{"formula": "BaCoTeO6", "sg": "P312", "case": "neutral missing O atom, O-rich chemical potentials", "xc": "r2SCAN+U", "formation energy [eV]": 1.36}
{"formula": "Na2TeO4 (sodium tellurate)", "sg": "Pbcn", "case": "neutral missing O atom, O-rich chemical potentials", "xc": "r2SCAN+rVV10", "formation energy [eV]": 2.40}
{"formula": "DyHfN2", "sg": "R-3m", "case": "neutral missing N atom, N-rich chemical potentials", "xc": "r2SCAN", "formation energy [eV]": 4.45}
{"formula": "CoSbS (cobalt antimony sulfide)", "sg": "P213", "case": "neutral missing S atom, S-rich chemical potentials", "xc": "r2SCAN", "formation energy [eV]": 3.18}
{"formula": "Ca2Rh3Ga9", "sg": "C2/c", "case": "neutral Ga vacancy, Ga-rich", "xc": "r2SCAN", "formation energy [eV]": 1.44}
{"formula": "Nd6InSi2", "sg": "Immm", "case": "neutral missing In atom, In-rich chemical potentials", "xc": "r2SCAN", "formation energy [eV]": 2.44}
{"formula": "ErIrO4", "sg": "P21/c", "case": "neutral O vacancy, O-rich", "xc": "r2SCAN", "formation energy [eV]": 2.81}
{"formula": "SrCeN2", "sg": "R-3m", "case": "neutral N vacancy, N-rich", "xc": "r2SCAN", "formation energy [eV]": 3.03}
{"formula": "Zr8O2N3", "sg": "R-3m", "case": "neutral N vacancy, N-rich", "xc": "r2SCAN", "formation energy [eV]": 3.42}
{"formula": "Mn7SbO8(AsO4)", "sg": "Imma", "case": "neutral O vacancy, O-rich", "xc": "r2SCAN+U", "formation energy [eV]": 2.88}
{"formula": "Sr4TiN4", "sg": "P-1", "case": "neutral missing N atom, N-rich chemical potentials", "xc": "r2SCAN", "formation energy [eV]": 2.91}
{"formula": "ilmenite-type CuVO3", "sg": "R-3", "case": "neutral missing O atom, O-rich chemical potentials", "xc": "r2SCAN", "formation energy [eV]": 3.86}
{"formula": "Li2IrO3 (lithium iridate)", "sg": "P-1", "case": "neutral missing O atom, O-rich chemical potentials", "xc": "r2SCAN", "formation energy [eV]": 2.96}
{"formula": "CsCuZrSe3", "sg": "Cmcm", "case": "neutral Cu vacancy, Cu-rich", "xc": "r2SCAN", "formation energy [eV]": 0.69}
{"formula": "LaTa2N4", "sg": "Cmcm", "case": "neutral missing N atom, N-rich chemical potentials", "xc": "r2SCAN", "formation energy [eV]": 2.68}
{"formula": "Ti3GaC2 MAX phase", "case": "neutral missing Ga atom, Ga-rich chemical potentials", "xc": "r2SCAN", "formation energy [eV]": 2.70}
{"formula": "Al3TiN4", "sg": "Pm-3m", "case": "neutral missing N atom, N-rich chemical potentials", "xc": "r2SCAN", "formation energy [eV]": 3.73}
{"formula": "Rb2Zn3S4", "sg": "Ibam", "case": "neutral missing S atom, S-rich chemical potentials", "xc": "r2SCAN", "formation energy [eV]": 3.31}
{"formula": "stannite Cu2HgGeTe4", "case": "neutral missing Ge atom, Ge-rich chemical potentials", "xc": "r2SCAN+rVV10", "formation energy [eV]": 1.46}
{"formula": "L21 CeAu2In", "case": "neutral missing In atom, In-rich chemical potentials", "xc": "PBEsol", "formation energy [eV]": 2.07}
{"formula": "InSb3Se6", "sg": "P21/m", "case": "neutral missing Se atom, Se-rich chemical potentials", "xc": "HSE06+D3", "formation energy [eV]": 1.65}
{"formula": "CuCd2GaTe4", "sg": "I-4", "case": "neutral missing Te atom, Te-rich chemical potentials", "xc": "r2SCAN", "formation energy [eV]": 2.65}
{"formula": "Ca5Al2Si3O14", "sg": "C2/c", "case": "neutral O vacancy, O-rich", "xc": "r2SCAN", "formation energy [eV]": 5.81}
{"formula": "double perovskite Y2NiRuO6", "case": "neutral missing O atom, O-rich chemical potentials", "xc": "r2SCAN", "formation energy [eV]": 4.45}